Simulation summary

| Crystal | Space group | Theory | Remark | Mixing enthalpy with respect to F-43m MgSe and F-43m BeSe [meV atom⁻¹] |
|---|---|---|---|---|
| MgBeSe2 | P-4m2 | r²SCAN+D3(BJ) | doubtful: it includes the strain energy of another functional's geometry | 76.61 |